Simulation summary

PdAu2Al4 [R-3m]; optB88-vdW; DOS near E_F (about ±0.2 eV): 0.348 states/eV per atom
hexagonal close-packed nickel, -1.5% uniaxial strain along [0001]; r2SCAN meta-GGA; DOS near E_F (about ±0.2 eV): 1.915 states/eV per atom; mean Fermi velocity ⟨v_F⟩: 2.247 10⁵ m/s; spin polarisation of the electronic states near the Fermi level: -85.58 %; largest atomic spin magnetic moment: 0.761 μB [experiment: unstrained Ni (fcc, Fm-3m): ordered moment = 0.6 μB (for Ni, 0 K, neutron diffraction)]
La5As4Sb [I4/mmm], +1.5% biaxial strain in the (001) plane; WC; DOS near E_F (about ±0.2 eV): 0.093 states/eV per atom
CoEuGe₃ [I4mm, No. 107]; GGA-PBEsol (remark: doubtful: the average over energy may be far from the value at the Fermi level itself, and can even change the other way); DOS near E_F (about ±0.2 eV): 0.995 states/eV per atom; spin polarisation of the electronic states near the Fermi level: 65.66 %
WPt4 [I4/m], +2.4% biaxial strain in the (110) plane, other dimensions held; DFT-LDA; DOS near E_F (about ±0.2 eV): 0.913 states/eV per atom
Ti7Te [Fm-3m], at 12 GPa; HSE06 hybrid DFT; DOS near E_F (about ±0.2 eV): 0.882 states/eV per atom
GaAu [Pnma, No. 62]; r2SCAN meta-GGA; DOS near E_F (about ±0.2 eV): 0.222 states/eV per atom; polycrystalline shear modulus in the Voigt-Reuss-Hill approximation: 35.77 GPa; Young's modulus E in the Hill approximation: 95.96 GPa; Poisson's ratio (Hill): 0.342; longitudinal sound velocity v_l (polycrystalline): 3.449 km/s; polycrystalline transverse sound velocity: 1.692 km/s
manganese(II) oxide [P6₃mc, No. 186]; DFT-LDA; DOS near E_F (about ±0.2 eV): 0.423 states/eV per atom; spin polarisation of the electronic states near the Fermi level: -32.82 %; largest atomic spin magnetic moment: 3.916 μB [experiment: MnO (Fm-3m): ordered moment = 4.79 μB (for Mn)]
CoZn₄V₄ [I4/mmm, No. 139]; WC; DOS near E_F (about ±0.2 eV): 0.693 states/eV per atom
Ca5Au4Ga [P4/mmm]; OFR2 (remark: doubtful); DOS near E_F (about ±0.2 eV): 0.678 states/eV per atom
CoNi5 [C2/m], +2% biaxial strain in the (001) plane; r2SCAN-L; DOS near E_F (about ±0.2 eV): 1.146 states/eV per atom; spin polarisation of the electronic states near the Fermi level: -73.23 %; largest atomic spin magnetic moment: 1.784 μB
Ti4Ga2GeC [P-3m1]; r2SCAN meta-GGA; DOS near E_F (about ±0.2 eV): 0.633 states/eV per atom
Hf2GaN [R-3m], -1% uniaxial strain along [11-20]; r2SCAN meta-GGA; DOS near E_F (about ±0.2 eV): 0.338 states/eV per atom; mean Fermi velocity ⟨v_F⟩: 5.621 10⁵ m/s; energy relative to the unstrained structure: 1.265 meV/atom; uniaxial stress (tension positive): -2.524 GPa
Al₄Cu₂W₃ [C2/m, No. 12]; HSE06 hybrid DFT; DOS near E_F (about ±0.2 eV): 0.455 states/eV per atom
Pd₃Ge [Fm3̄m, No. 225]; AM05; DOS near E_F (about ±0.2 eV): 0.480 states/eV per atom; mean Fermi velocity ⟨v_F⟩: 7.093 10⁵ m/s
Ti₃PO₂ [P3̄m1, No. 164]; r2SCAN+rVV10; DOS near E_F (about ±0.2 eV): 0.702 states/eV per atom
PbS [Pm-3m], at 1.5 GPa; vdW-DF3-opt1 (remark: doubtful); DOS near E_F (about ±0.2 eV): 0.333 states/eV per atom
ZrSrSb [I4/mmm, No. 139], +3.6% biaxial strain in the (001) plane, other dimensions held; TM; DOS near E_F (about ±0.2 eV): 1.026 states/eV per atom; energy relative to the unstrained structure: 26.70 meV/atom; average of the two in-plane principal stresses (tension taken as positive): 3.879 GPa
Ta₂Si₂CGe₃ [Cmm2, No. 35]; DFT-LDA; DOS near E_F (about ±0.2 eV): 0.600 states/eV per atom
Co₃FeB₄ [Pmm2, No. 25]; r2SCAN meta-GGA; DOS near E_F (about ±0.2 eV): 0.333 states/eV per atom; spin polarisation of the electronic states near the Fermi level: 18.55 %; largest atomic spin magnetic moment: 1.304 μB
NiCu3Al [I4mm], at 7.5 GPa; GGA-PBEsol; DOS near E_F (about ±0.2 eV): 0.425 states/eV per atom
Ta2Nb2CN3 [Cm]; LDA (VWN); DOS near E_F (about ±0.2 eV): 0.327 states/eV per atom
TiIn₂RbCl₆ [R3, No. 146], +0.75% biaxial strain in the (0001) plane; AM05; DOS near E_F (about ±0.2 eV): 0.691 states/eV per atom; spin polarisation of the electronic states near the Fermi level: 100 %; largest atomic spin magnetic moment: 0.956 μB
AuAg2Sn4 [C2/m], -3% biaxial strain in the (001) plane; vdW-DF2; DOS near E_F (about ±0.2 eV): 0.383 states/eV per atom